With PBEsol, we obtain for BaRhO₆Br (P312) (remark: doubtful: two programs disagree under PBEsol) an energy of formation of -0.88 eV/atom. With r2SCAN, we obtain for Cu5Au5Sn2 (P2) (at 5 GPa) a volume of 15.3 Å³/atom. Calculations on KSbN2 (Fd-3m) with r2SCAN yield an onset of strong absorption (10 per μm) of 2.457 eV, a reflectance at 589 nm of 17.66 %, a refractive index at 589 nm of 2.411, an extinction coefficient at 589 nm of 0.279, a refractive index at 193 nm of 1.885 and an extinction coefficient at 193 nm of 0.817. Calculations on MnGeSe₄ (C2/m) with PBEsol+DMFT yield a largest lasting moment of a d shell in the paramagnet of 3.358 μB and a largest instantaneous moment of a d shell of 3.582 μB. Calculations on CaGa2Se2Te2 (Cccm) with r2SCAN yield a mean electron mass of 0.34 m_e. Calculations on CaCrO₂ (P4/mmm) with TPSS (remark: not the ground state) yield a volume of 12.0 Å³/atom. With r2SCAN, we obtain for RbMgCuTe2 (I-4m2) (remark: without LO-TO splitting) a top optical phonon of 286 cm-1. Calculations on TiV3In2C2 (P3m1) with r2SCAN yield a volume of 13.6 Å³/atom. Calculations on CaWMnP₂ (I4̄m2) (+1% [100] uniaxial strain) with PBEsol yield a density of states within about 0.2 eV of the Fermi level of 0.650 states/eV per atom, a spin polarisation near the Fermi level of -2.12 %, a largest spin moment on one atom of 2.302 μB, an energy relative to the unstrained cell of 0.554 meV/atom and a uniaxial stress, positive in tension of 1.069 GPa. Calculations on Pt₅Cu (P4/mmm) with HSEsol yield a density of states within about 0.2 eV of the Fermi level of 0.945 states/eV per atom, a shear modulus (Hill average) of 53.13 GPa, a Young's modulus (Hill average) of 149.6 GPa, an elastic constant C11 of 361.9 GPa, an elastic constant C12 of 218.6 GPa and an elastic constant C13 of 243.3 GPa. Calculations on Sr₄AuZn₃ (Pmm2) with HLE17 yield a theoretical band gap of 0.00 eV. Calculations on HfVSe₃Te (Pm) (at the lattice parameters of HfTaSe₃Te) with HSE06 yield a net moment of 0.24 μB/atom. With PBEsol, we obtain for CdSnMg₂Te₄ (I4̄) a volume of 36.3 Å³/atom. Calculations on filled β-cristobalite-type CsTaN₂ with optB88-vdW yield a bulk modulus of 110 GPa. With M11, we obtain for MnS₆F₂ (C2/m) ((010)-plane biaxial strain: -3.6%) a largest spin moment on one atom of 4.777 μB. With PBEsol, we obtain for CdPbTe₂ (P4/mmm) a density of states within about 0.2 eV of the Fermi level of 0.259 states/eV per atom, a mean Fermi velocity of 5.052 10⁵ m/s, a shear modulus (Hill average) of 22.90 GPa, a Young's modulus (Hill average) of 59.39 GPa, an elastic constant C11 of 79.86 GPa and an elastic constant C12 of 49.76 GPa.